First-principles data

## LiZn (Pm-3m), (110) surface, 6.4 Å film
PBEsol results
electron work function: 3.66 eV

## Mn2Sb (P4/nmm), (100) surface, 3.9 Å film
PBEsol results
remark: not the ground state
electron work function: 4.24 eV

## MgLuLi₂ (110) surface (No. 225), 10.0 Å thick layer
PBE results
electron work function: 3.22 eV

## NbWTe₂Se₂, 2D form
r²SCAN results
electron work function: 5.08 eV

## copper dialuminide (CuAl₂) (No. 65), (010) face, 11.6 Å thick layer
revPBE+D3(BJ) results
electron work function: 4.36 eV

## Ni2GeSi (P21), (001) surface, 13.7 Å film
LDA results
electron work function: 4.78 eV

## HfRe₂ (101̄0) surface (No. 194), 13.6 Å thick layer
PBEsol results
electron work function: 4.14 eV

## fluorite-type platinum dialuminide (110) surface, 10.4 Å thick layer
PBEsol results
electron work function: 4.55 eV

## Nb₃CN₂ (001) surface (No. 71), 9.5 Å thick layer
PBE results
electron work function: 3.42 eV

## In2GaPSb2 (Imm2), (010) surface, 6.7 Å film
PBE results
electron work function: 4.62 eV

## body-centered tetragonal indium (100) surface, 13.4 Å thick layer
PBEsol+D3(BJ)+SOC results
electron work function: 4.02 eV
measured: In (tetragonal, I4/mmm): work function 4.12 eV

## Na₂MgPb (101̄0) surface (No. 194), 17.8 Å thick layer
WC results
electron work function: 3.34 eV